Simulation summary

## Li2NbSbO6 (#146), lattice parameters set to Li2NbBiO6 values
r2SCAN results
computed bandgap energy: 3.2 eV

## CuFe5Se6 (P-3m1)
PBE results
mean density of states in a window of roughly ±0.4 eV centred on EF: 0.932 states/eV per atom
DOS spin polarization near EF: -16.74 %
largest local spin magnetic moment μ_spin: 2.108 Bohr magnetons

## MgCdZnO3 (#8), +1.5% (001) biaxial strain
PBEsol results
volume per atom: 13 Å3/atom

## LuScSi2O7 (C2)
MACE-MPA-0 (machine-learned potential) results
formation energy from the elements: -3.4 eV per atom

## SnZn2Se2Te (#164)
PBEsol results
ρ: 6.663 g/cm^3
mean NN distance: 2.756 Å
cell length a: 3.987 Å
length of lattice vector c: 9.688 Å
mean bond length between the Zn site and its 6 nearest neighbours: 2.757 Å

## Cd2PdIn (#216)
PBEsol results
computed bandgap energy: 0.0 eV

## WMoS2Se2 (#187), +0.5% (0001) biaxial strain
rev-vdW-DF2 results
total energy per atom referenced to zero strain: 0.761 meV/atom
⟨σ∥⟩ (tension positive): 1.225 GPa

## In2Al8P5Sb5 (Cm)
r2SCAN results
electron effective mass m*: 0.37 mₑ

## GaAl2 (I4/mmm), at 4 GPa
PBEsol results
cell length a: 2.867 Å
length of lattice vector c: 11.44 Å
ρ: 4.368 g/cm^3
mean NN distance: 2.781 Å
mean bond length between the Ga site and its 12 nearest neighbours: 2.812 Å

## Al2PAs (#115), under +5.4% shear between [100] and [001]
MS2 results
computed minimum vertical band gap: 1.624 eV

## AlGaN2 (#156), -1.5% uniaxial deformation along [1-100]
GW (G0W0 from PBE) results
computed minimum vertical band gap: 4.030 eV

## RbLiTa2O6 (Pmm2), +2% uniaxial strain along [100], other dimensions held
SCAN results
electron effective mass m*: 0.51 mₑ